Compound & Space group & Case & measured & Method & Result \\
\hline
orthorhombic BrLi$_5$Te$_2$ & Imm2, #44 & - & - & HSEsol & theoretical least direct gap 3.02 eV; density 3.24 g/cm³; energy above competing phases 80 meV/atom \\
tetragonal Ba$_2$MnVO$_6$ (barium manganese vanadium oxide) & I4/mmm, #139 & - & - & r²SCAN+U & volume 12.6 Å³ per atom \\
Tl3TaS4 & P-43n & no spin & - & r²SCAN & density 5.78 g/cm³; cohesive energy 3.97 eV/atom \\
monoclinic potassium azide (KN$_3$) & C2/m, #12 & - & KN3 (I4/mcm): electronic permittivity = 2.3 & r²SCAN, on the structure from r²SCAN+rVV10 & electronic permittivity in r2SCAN 2.51 \\
orthorhombic BaCaSi (barium calcium silicide) & Pnma, #62 & - & - & HSE06 & theoretical least direct gap 0.67 eV \\
tetragonal Mn$_2$PPoRb & I4mm, #107 & - & - & r²SCAN & energy of formation -0.68 eV per atom \\
ThCa2I6 & P2/m & - & - & r²SCAN+rVV10 & density 5.00 g/cm³; cohesive energy 3.70 eV/atom; states at Fermi level 0.289 per eV per atom \\
triclinic LiNiF$_4$ (lithium nickel fluoride) & P1, #1 & - & - & r²SCAN+U & density 3.98 g/cm³; energy above competing phases 41 meV/atom \\
orthorhombic Ta$_4$MnB$_5$ (tantalum manganese boride) & Cmcm, #63 & double counting: fixed, kelvin: 600 & - & PBEsol+DMFT at 600 K with a fixed double counting, paramagnetic & paramagnet's gap by DMFT 0.0 eV; paramagnet's largest lasting local moment along one axis by DMFT 1.8 μB; largest instantaneous local moment along one axis by DMFT 2.56 μB \\
monoclinic (H$_3$O)Cl·H$_2$O & Pm, #6 & - & HCl(H2O)2 (solid, P21/c): density = 1.46 g/cm³ & optB86b-vdW & density 1.41 g/cm³; energy above competing phases 16 meV/atom \\
GdRu4Si3B & P4/nmm & - & - & PBE & energy of formation -0.64 eV per atom \\
trigonal AlLaO$_6$Te & P$\bar{3}$1c, #163 & - & - & r²SCAN+rVV10 & shear modulus 66.5 GPa; Young's modulus 174 GPa \\